Simulation summary

transition-state theory on rev-vdW-DF2//r2SCAN+rVV10 run on bare W(110), tetrakis(dimethylamido)hafnium adsorbed on a full inhibitor layer of benzotriazole (bound by benzotriazole → C6H5N3*; 2.0 per nm²), less one molecule per cell,, 1.48 nm² cell (remark: not checked against measurements; with estimated vibrations) finished: Arrhenius activation energy of molecular desorption (250 °C) = 1.91 eV, log10 of the rate constant of molecular desorption in s⁻¹ (150 °C) = 1.0, log10 of the rate constant of molecular desorption in s⁻¹ (250 °C) = 5.3, log10 of the rate constant of molecular desorption in s⁻¹ (350 °C) = 8.2
HSE06 on r2SCAN geometries run on gallium zinc oxide (amorphous, 5 Ga per 1 Zn), O atom (bonded to 3 Ga at 1.84 to 1.92 Å), defect-free, quenched sample 1 (remark: such values missed their lab check; a learned potential made the glass) finished: quadrupole coupling C_Q of ¹⁷O = 4.97 MHz
RPBE//rev-vdW-DF2 run on H loss from NH₃* to give NH₂* and H* on the N-terminated (10-11) facet of epsilon-TaN finished: activation barrier from the adsorbed reactant = 0.94 eV, energy of the transition state relative to the gas-phase reactant = -0.28 eV
RPBE on r2SCAN+rVV10 geometries run on a shorted capacitor of wurtzite Al0.75Sc0.25N (0001) between Si-ended NiSi2(111) electrodes, 8 cation planes thick, ordered alloy with zigzag chains of the rarer cation, fluorite-type NiSi2 strained to fit the film, abrupt single-domain model (remark: the same calculation in HSE06 missed its lab check) finished: electron barrier (interface that the polarization points away from) = 1.95 eV, electron barrier (interface that the polarization points toward) = 1.87 eV, hole barrier (interface that the polarization points away from) = 1.71 eV, hole barrier (interface that the polarization points toward) = 1.80 eV
optB88-vdW//rev-vdW-DF2 run on SiSiSi on the (10-15) surface of ruthenium (remark: the same calculation in rev-vdW-DF2 missed its lab check; an adsorbate's atoms are at most weakly bonded to each other; some starts fell apart, so it may be short-lived) finished: formation energy (against SiH4(g) and H2(g)) = -5.88 eV
r2SCAN+rVV10 run on substitutional Zr on the Ti site at the 180° domain wall lying in the (100) plane of tetragonal PbTiO₃, with a and b clamped to SrTiO3, charge 0, defect at (0.5, 0.5, 0.5) of the non-polar parent's cell, one defect per 145 Å² of wall finished: shortest bond of Zr (at its best place at the wall) = 2.02 Å, Bader charge of Zr (at its best place at the wall) = 2.65 e, shortest bond of Zr (in its preferred domain) = 1.96 Å, Bader charge of Zr (in its preferred domain) = 2.63 e
LAK on r2SCAN geometries run on amorphous InGaZnO₄ quenched at 3 K/ps, In atom (neighbours O at 2.15, 2.16, 2.19, 2.19, 2.26 and 2.35 Å; nearest metal In at 3.30 Å; 4.85 Å from the defect) at an O vacancy (charge +1; the missing O was bonded to 1 In, 1 Ga and 2 Zn; nearest metals In at 1.7 Å, Ga at 2.0 Å, Zn at 2.3 Å, Zn at 2.6 Å and Ga at 3.5 Å) (remark: not checked against measurements; a learned potential made the glass; the isotropic part lacks core polarization; this form is never the stable one in HSE06) finished: isotropic ¹¹⁵In hyperfine coupling = 45.4 MHz, principal ¹¹⁵In hyperfine value (smallest in size) = 44.8 MHz, principal ¹¹⁵In hyperfine value (middle in size) = 45.1 MHz, principal ¹¹⁵In hyperfine value (largest in size) = 46.4 MHz
optB88-vdW on rev-vdW-DF2 geometries run on bare (111)-oriented copper surface, ordered monolayer of the thiol C11H22S (R-SH → RS* + ½ H2, R = undec-10-enyl), 5.21 molecules per nm², 2 per cell (remark: not checked against measurements; without the metal adatoms that real thiolates bind) finished: reaction energy per molecule (from the uncoated surface and the gas, negative if favourable) = -2.27 eV
LDA run on polar o-ZrO₂ with 6.25% of the cations replaced by Ni and 3.12% of the O sites left vacant as compensation, stress-free, one quasi-random Zr30Ni2O62 cell, single domain, axis 1 the long one and 3 along the polarization as counted from fluorite (remark: not checked against measurements; the gap is narrow, which makes responses unsure) finished: elastic constant C11 = 326 GPa, elastic constant C22 = 376 GPa, elastic constant C33 = 373 GPa, elastic constant C23 = 139 GPa, elastic constant C13 = 113 GPa, elastic constant C12 = 151 GPa
r2SCAN run on 7 atomic planes of B1 TiN(111), N-terminated, between CsCl-type IrAl(110) electrodes, listed from the bottom up, matched at 6:10:6 surface cells, strained by up to 1.3%, each crystal's close-packed rows turned from the last one's by 19° then 19° (remark: an idealized interface) finished: net Bader charge per area of the lower IrAl = 7.7 e/nm², net Bader charge per area of the TiN = -15.3 e/nm², net Bader charge per area of the upper IrAl = 7.7 e/nm²
ωB97M-V/SMD//B3LYP-D4 run on second transition state in the aqueous cleavage of the Si-O bond of Si(OSiH3)2(NH2)-OSiH3 (a cluster model of silicon oxynitride) by F⁻, 3 further explicit waters, etchant at 1 mol/L, associative path; at this point: Si-O breaks finished: Si-O Wiberg bond order (bond to the leaving group) = 0.14, intrinsic atomic orbital charge on the central Si = 1.91 e, intrinsic atomic orbital charge on the leaving O = -1.04 e
harmonic transition-state theory on RPBE//rev-vdW-DF2 run on reaction Al(C2H5)(acac)* → Al(acac)* + C2H5* on Al/Co-terminated CoAl(110), acac: acetylacetonate finished: log10 of the backward rate constant in s⁻¹ (300 °C, per site at unit coverages) = 6.1
r2SCAN run on O-for-N substitution in the TiN(001)/a-Ta₂O₅/TiN(001) stack (excess O: 5.2 nm⁻²), 4.3 Å inside the electrode from interface 1, at a site bonded to 6 Ti, 8.6×10¹³ per cm² (remark: one site in one model; not checked against measurements) finished: formation energy at the electrode's Fermi level (against O2 molecules and N2 molecules) = -1.60 eV
LDA run on perovskite-type BaTiO₃ in which zirconium replaces 5 of the titanium atoms in 8 formula units, one quasi-random cell, stress-free, space group Pm, pseudocubic axes a ≤ b ≤ c, single domain at 0 K and fixed strain (remark: the same calculation in r2SCAN+rVV10 missed its lab check; functionals give different space groups; the cell is polar, so this may be a frozen ferroelectric's response) finished: lowest principal static permittivity = 57.8, middle principal static permittivity = 64.4, highest principal static permittivity = 83.1
rev-vdW-DF2 run on the reaction Rh(C2H4)2Cp(g) + AlCl3(g) + 2 H2(g) → RhAl(s) + CpH(g) + 2 C2H4(g) + 3 HCl(g) (remark: this method missed its lab check, putting depositions too far uphill) finished: electronic reaction energy = 1.18 eV, reaction free energy with each gas at 1 bar (200 °C) = -0.34 eV, reaction free energy with each gas at 1 bar (300 °C) = -0.65 eV, reaction free energy with each gas at 1 bar (400 °C) = -0.95 eV
DLPNO-CCSD(T)/CBS//B3LYP-D4 plus ωB97M-V/SMD solvation run on aqueous cleavage of the Si-C bond of Si(OH)3-CH=CH2 (a cluster model of a low-k film, as made or after a plasma) by HF2⁻, 3 further explicit waters, etchant at 1 mol/L, associative path (remark: this method missed its lab check) finished: Gibbs energy of the reactant complex relative to the separated reactants (25 °C) = 12.1 kJ/mol, Gibbs energy of the first transition state relative to the separated reactants (Si-F forms, 25 °C) = 62.2 kJ/mol, Gibbs energy of the intermediate relative to the separated reactants (adduct, 25 °C) = 33.9 kJ/mol, Gibbs energy of the second transition state relative to the separated reactants (Si-C breaks and H transfer, 25 °C) = 123.5 kJ/mol, Gibbs energy of the product complex relative to the separated reactants (25 °C) = -92.6 kJ/mol
PBEsol + Boltzmann transport with a constant relaxation time run on CsRu₂As₂ [I4/mmm], r2SCAN structure (remark: the same calculation in r2SCAN missed its lab check on Hall coefficients for a constant mean free path; so anisotropic that a polycrystal's value can lie far from the mean) finished: ordinary weak-field Hall coefficient at 295 K (negative if electron-like) (field along a) = 0.762 ×10⁻¹⁰ m³/C, ordinary weak-field Hall coefficient at 295 K (negative if electron-like) (field along c) = 2.36 ×10⁻¹⁰ m³/C, ordinary weak-field Hall coefficient at 295 K (negative if electron-like) (averaged over directions) = 1.30 ×10⁻¹⁰ m³/C
HSE06 run on t-ZrO₂ (space group P42/nmc) co-doped with 12.5% Gd and 6.25% Ce on cation sites plus 3.12% compensating V_O per O site, stress-free, one quasi-random Zr26Gd4Ce2O62 cell (remark: not checked against measurements; the tetragonal cell is distorted, and is tetragonal only on average) finished: mean optical permittivity = 4.62
scalar-relativistic Hartree-Fock run on an isolated pair of neutral Ge and Os atoms, lowest electronic state found, relative to the separate atoms (remark: not checked against measurements; lacks spin-orbit coupling, which matters here) finished: interaction energy (1.6 Å apart) = 12.15 eV, interaction energy (1.8 Å apart) = 3.775 eV, interaction energy (2 Å apart) = 0.316 eV
ωB97M-V//ωB97X-D3(BJ) run on gaseous WMe3⁺, triplet, cation of: trimethyltungsten (remark: the singlet is spin-contaminated, so the true gap may differ much; a ground state's spin is unsure) finished: electronic energy of the singlet relative to the triplet = 0.09 eV
r2SCAN run on polar orthorhombic (Pca21) Hf0.5Zr0.5O2 with Sc on 6.25% of the cation sites and F on 3.12% of the anion sites, stress-free, one quasi-random Hf15Zr15Sc2O62F2 cell (remark: not checked against measurements) finished: Hill bulk modulus = 210 GPa, Hill shear modulus = 110 GPa
r2SCAN+rVV10 run on amorphous HfO₂ film surface with an areal OH density of 6.7/nm², diethyl sulfide adsorbed, 1.19 nm² cell (remark: not checked against measurements; one patch of a glass that a learned potential made) finished: molecular adsorption energy (negative if bound) = -1.21 eV
r2SCAN run on amorphous oxide with a metal composition of In:Ga:Zn = 5:1:3, O atom (bonded to 2 In and 2 Zn; 3.01 Å from the defect) at interstitial H (charge +1; as a hydroxyl; nearest metals Zn at 2.2 Å, Ga at 2.4 Å, In at 2.5 Å, In at 2.8 Å and In at 2.9 Å) (remark: not checked against measurements; a learned potential made the glass; without the cell's charged background, about 0.2 eV higher per unit of positive charge; with the core hole its sign may differ) finished: initial-state O 1s binding-energy shift (relative to its element's mean in the defect-free film) = 0.43 eV, initial-state O 1s binding-energy shift (relative to the same atom without the defect) = 0.03 eV
PBEsol on HSE06 geometries run on diamond cubic silicon, Tc interstitial, charge -1, spin 1, about Td symmetry, nucleus: Si with 4 Si at 2.36 Å, 6.08 Å from the atom with the most spin, mean of 24 alike (remark: sensitive to the k-mesh) finished: net spin on the atom (in its Voronoi cell) = 0.007 electrons
RPBE//rev-vdW-DF2 run on the reaction Mo(N(CH3)2)3(NH3)* → Mo(N(CH3)2)2(NH3)* + N(CH3)2* on Mo/N-terminated β-Mo2N(001) finished: activation barrier from the adsorbed reactant = 0.13 eV
RPBE run on OsSi (osmium monosilicide) [Pm-3m], Si_Os–V_Os defect complex (remark: the same calculation in r2SCAN missed its lab check on diffusion in compounds; its lowest form is 2 × Os vacancy plus Si interstitial) finished: migration barrier = 2.78 eV, activation energy of diffusion, formation plus migration (stoichiometric crystal at 300 °C) = 6.10 eV, migration barrier counted from the lowest metastable state on its path = 2.29 eV, saddle-point energy relative to the unreconstructed defect = 2.75 eV
PBE0-D3(BJ)/SMD//B3LYP-D4 with no outer waters run on aqueous conversion of [Ti(C2H7O7P2)(OH)(H2O)3]²⁺ (octahedral, singlet, ligand bound by 2 phosphoryl O, protonated at alcohol O and phosphoryl O ×3) to [Ti(C2H8O7P2)(OH)2(H2O)2]²⁺ (octahedral, singlet, ligand bound by 2 phosphoryl O, protonated at alcohol O and phosphoryl O ×4), balanced by liquid water; ligand, in any protonation state: 1-hydroxyethane-1,1-diphosphonate (remark: not checked against measurements) finished: standard Gibbs energy change at 25 °C = 11.4 kJ/mol
transition-state theory on PBEsol with r2SCAN+rVV10's prefactor run on a single Au adatom on bare GaN(10-10) (remark: the same calculation in r2SCAN+rVV10 missed its lab check on barriers) finished: rate per path of hopping in the second easiest direction (25 °C) = 2.8 s⁻¹, rate per path of hopping in the second easiest direction (100 °C) = 770 s⁻¹, rate per path of hopping in the second easiest direction (250 °C) = 470000 s⁻¹, rate per path of hopping in the second easiest direction (400 °C) = 1.6e+07 s⁻¹
r2SCAN ΔSCF on r2SCAN+rVV10 geometries run on (101) surface of α-cristobalite SiO₂ with a single-silanol density of 4.9 nm⁻², C atom (in C8H23HfN4; bonded to 2 H, N and C; one of 2 alike) of the adsorbed product of the step O-Hf(NEtMe)3* + Me2NNH2 → O-Hf(NEtMe)2(NHNMe2)* + HNEtMe (earlier: Hf(NEtMe)4 binds at O-H and loses NEtMe as HNEtMe), coverage 0.61 per nm² (remark: its lab check passed, but had no case like this; the product may have lower forms) finished: core-level C 1s binding energy (from the vacuum level of the adsorbate-free surface, calibrated to one measured line) = 290.51 eV
rev-vdW-DF2 with HSE06 band edges run on 2H-MoTe2 [P63/mmc], interstitial Al, with the pure elements as reservoirs (remark: a lower state may be missing; not checked against measurements) finished: formation energy with Fermi level in mid gap = 1.50 eV, most stable charge with Fermi level in mid gap = 1 e
PBEsol run on Si:HfO₂, tetragonal P42/nmc, 3.12% cation-site substitution with 3.12% O-site vacancies that are not charge-compensated, stress-free, one quasi-random Hf31SiO62 cell (remark: not checked against measurements; the cell is held, and may deform if free) finished: mean optical permittivity = 5.51
r2SCAN+rVV10 run on vacancy-compensated Sr-doped ZrO₂ (monoclinic, P21/c) with 6.25% Sr on cation sites and 3.12% vacancies on O sites, clamped to the polar phase's (111) plane at +2% biaxial strain, in its own lowest orientation, one quasi-random Zr30Sr2O62 cell (remark: not checked against measurements) finished: shortest edge of the pseudocubic cell = 5.027 Å, middle edge of the pseudocubic cell = 5.176 Å, longest edge of the pseudocubic cell = 5.340 Å